O-precovered Ru(0001) (0.25 ML, hcp sites, 2×2), Br atom (bonded to Ti) of intact adsorbed TiBr4, coverage 0.99 per nm²
functional: PBEsol ΔSCF on r2SCAN+rVV10 geometries
remark: not checked against measurements; partly dissociated, with a bond stretched by over 18%; at best metastable, as a reacted form is lower; a bond of the surface opens
BE(Br 3d5/2) + Φ(adsorbate-free surface) − BE(Br 3d5/2, Br bonded to Ti in TiBr4 gas): -2.36 eV